Calculated properties

Calculations on B_{Si}–Ge_{Si} in low quartz (silicon(IV) oxide) (charge +1, spin 1, about C1 symmetry, nucleus: Ge with 4 O at 1.71 to 1.79 Å, part of the defect, 3.55 Å from the atom with the most spin) with DD-PBE0 on HSE06 geometries (remark: HSE06, which gave the structure, may spread the hole too far) yield a CQ(⁷³Ge) of -37.3 MHz and a net spin within the atom's Voronoi cell of 0.000 electrons.

Calculations on atomic H adsorbed on a free monolayer of h-BN (θ = 0.74 nm⁻²) with r2SCAN+rVV10 yield a d_min(H_ads···B_surf), nonbonded of 2.60 Å.

With PBE0-D3(BJ)//ωB97X-D3(BJ), we obtain for the gas-phase dissociative electron attachment e⁻ + Zn(CH2SiMe3)Cl → ZnCl + CH2SiMe3⁻ (remark: not checked against measurements) a 0 K thermochemical threshold energy of 2.42 eV.

Calculations on the reaction GaMe3 → GaMe2* + Me* (GaMe3 = trimethylgallium) at a full inhibitor layer of aniline (bound by aniline → C6H6N* + ½ H2; 2.6 per nm²) on pristine Mo(110) (A = 1.54 nm² per cell) with optB88-vdW//r2SCAN+rVV10 (remark: not checked against measurements; its electronic state is in doubt; the inhibitors move aside, over an unknown barrier) yield a reaction energy with the products still adsorbed, referenced to the separated reactants of 0.30 eV.

Calculations on hydroxylated m-ZrO2(-111) [4.5 bridging OH nm⁻², 1.5 OH nm⁻² → Cl] (surface area of 1.33 nm² per cell) with RPBE//r2SCAN+rVV10 yield a ΔE_vac vs. the unmodified surface (referenced to the potential deep in the slab) of 0.58 eV.

With r2SCAN with HSE06 band edges, we obtain for O on F's site in CaF2 (Fm-3m) (remark: this method missed its lab check) a lower end of the stable charge-state range of -1 e.

With transition-state theory on r2SCAN+rVV10, we obtain for the reaction [C6H6N]* + WF6 → F* + [C6H6N]WF5 at a full inhibitor layer of aniline (bound by aniline + OH* → C6H6N* + H2O; 4.5 per nm²) on a-Al2O3 with an OH site density of 7.2 sites/nm² (in-plane cell area 1.11 nm², pressure of the gas 10 Pa) (remark: not checked against measurements; from a constrained structure, not a true saddle; one patch of a glass that a learned potential made; the slab has a lower form; the top may be a constrained point on the way into the layer; with estimated vibrations) a log10 of the net turnover frequency in s⁻¹ at 250 °C, neglecting competing reactions of -12.8, a log10 of the net turnover frequency in s⁻¹ at 400 °C, neglecting competing reactions of -10.1 and a log10 of the net turnover frequency in s⁻¹ at 550 °C, neglecting competing reactions of -8.3.

Calculations on AlH(CH3)F* -> AlH(CH3)* + F* on γ-TiAl(110) with Al termination with RPBE//rev-vdW-DF2 (remark: this method puts whole depositions too far uphill) yield a surface reaction energy ΔE, each adsorbate in its own cell of 0.30 eV.

With rev-vdW-DF2//r2SCAN+rVV10, we obtain for the reaction O-H* + HfCp(OMe)3 → O-Hf(C5H5)(OMe)2* + MeOH (HfCp(OMe)3 = (cyclopentadienyl)trimethoxohafnium) on amorphous MoO3, OH coverage 4.1 nm⁻² (native MoOx model) (A = 1.46 nm² per cell) (remark: r2SCAN+rVV10 missed its lab check on barriers; from a constrained structure, not a true saddle; includes a rearrangement of the surface; one patch of a glass that a learned potential made) an activation energy from the adsorbed state of 0.91 eV.

With r2SCAN+rVV10, we obtain for Si2H6/hydroxylated bixbyite Y2O3(111), bridging OH density 3.1 nm⁻² (associative (non-dissociative) adsorption at 0.52 nm⁻²) an E_vac(after adsorption) − E_vac(before adsorption) of 0.49 eV.

With HSE06 on r2SCAN+rVV10 geometries, we obtain for 2H-MoS2 (P63/mmc) with a substitutional Nb_Mo density of 7.7×10²⁰ cm⁻³ (4.17% of the Mo sublattice) (ordered uncharged dopants in a bulk layered crystal, r2SCAN+rVV10-optimized lattice of the undoped material, spin-orbit effects ignored) (remark: this method missed its lab check) a hole optical effective mass of 0.796 mₑ and an unscreened free-carrier plasma energy of 1.15 eV.

With transition-state theory on HSE06-D3(BJ)//r2SCAN+rVV10, we obtain for GeCl4 adsorbed on amorphous Si3N4 with surface densities of 4.3 NH2 and 4.3 NH per nm² (A = 1.16 nm² per cell) (remark: not checked against measurements; includes a surface proton's move; one patch of a glass that a learned potential made; the slab has a lower form) an activation energy of non-dissociative desorption at 250 °C (Arrhenius) of 1.20 eV, a log10 of the rate constant for non-dissociative desorption in s⁻¹ at 150 °C of 2.6, a log10 of the rate constant for non-dissociative desorption in s⁻¹ at 250 °C of 5.4, a log10 of the rate constant for non-dissociative desorption in s⁻¹ at 350 °C of 7.2 and a log10 of the rate constant for non-dissociative desorption in s⁻¹ at 450 °C of 8.5.